Q: What does optB88-vdW//rev-vdW-DF2 give for the reaction CH3CH(CH3)OH* → CH3CH(CH3)O* + H* on Ru(0001) precovered with 1.3 cod per nm² (1.59 nm² cell, cod: 1,5-cyclooctadiene) (remark: the same calculation in rev-vdW-DF2 missed its lab check on clean surfaces' barriers; any barrier to entering the layer is left out)?
A: The E<sub>a</sub>,app (from the gas-phase reactant) is -0.22 eV.

Task: estimate the r²SCAN+rVV10//rev-vdW-DF2 result for the reaction Mo(PhMe)2* → Mo(PhMe)* + PhMe* on Mo(110) precovered with 9.1 O per nm² (slab cell with a surface area of 1.75 nm²) (remark: the same calculation in rev-vdW-DF2 missed its lab check on clean surfaces' barriers; the barrier may be too high, as the path starts above the reactants' lowest state; the path may rise further; any barrier to entering the layer is left out; only an estimate, as no saddle converged).
Answer: E<sub>a</sub>,app (from the gas-phase reactant) -0.36 eV

Q: What does rev-vdW-DF2 give for the cleavage of HI* to H* + I* on Ir(111) with a preadsorbed Cl adlayer of areal density 7.8 nm⁻² (slab cell with a surface area of 1.03 nm²) (remark: this method missed its lab check on clean surfaces' barriers; the search may have missed a lower arrangement of the layer; any barrier to entering the layer is left out)?
A: The E<sub>a</sub>,app (from the gas-phase reactant) is -0.14 eV.

Q: What does r²SCAN+rVV10//rev-vdW-DF2 give for the reaction Rh(C2H4)2(Cp)* → Rh(cyclo[CCHCHCHCH])(C2H4)2* + H* on Rh(111) precovered with 7.6 CO per nm² (slab cell with a surface area of 1.57 nm²) (remark: the same calculation in rev-vdW-DF2 missed its lab check on clean surfaces' barriers; any barrier to entering the layer is left out; the slab's lower magnetic state isn't used)?
A: The E<sub>a</sub>,app (from the gas-phase reactant) is -1.64 eV.